HfSi₃C₄ (P4̄m2, no. 115), on the lattice of TiSi3C4
functional: AK13
calculated lowest direct bandgap: 1.530 eV

CsErTe₂ (R3̄m, no. 166)
functional: HSE06
remark: not the ground state
maximum atom-resolved spin moment: 3.010 μ_B

KH₂N (Cm, no. 8)
functional: HSE06
average distance from the K site to its 14 nearest neighbors: 2.962 Å

InB₂AlN₄ (I4̄, no. 82)
functional: PBEsol
static relative permittivity: 11.4

MgCd₃S₃Se (P3m1, no. 156), -1.2% biaxial strain in the (0001) plane
functional: r²SCAN
calculated lowest direct bandgap: 1.485 eV

BaSrZnWO₆ (F4̄3m, no. 216)
functional: r²SCAN
mean atomic volume: 13.0 Å³ per atom

Ti2AgAl3 (Cmmm)
functional: HISS
lowest zone-center optical phonon frequency (negative if imaginary): 121.8 cm-1

Pd₃Al₂GaO₆ (C2/m, no. 12)
functional: PBEsol
B_0: 198 GPa